non-crystalline InGaZnO₄, O atom (neighbours Ga at 1.88 Å (which has 5 O), Zn at 2.10 Å (5 O), In at 2.14 Å (5 O), In at 2.35 Å (5 O); 2.62 Å from the defect) at an O vacancy (charge 0; the missing O was bonded to 3 In and 1 Zn; nearest metals Zn at 1.6 Å, In at 2.0 Å, In at 2.3 Å, In at 2.5 Å and Zn at 3.0 Å) by r2SCAN (remark: not checked against measurements; a learned potential made the glass; with the core hole its sign may differ) => initial-state O 1s binding-energy shift (relative to its element's mean in the defect-free film) 0.22 eV, initial-state O 1s binding-energy shift (relative to the same atom without the defect) 0.29 eV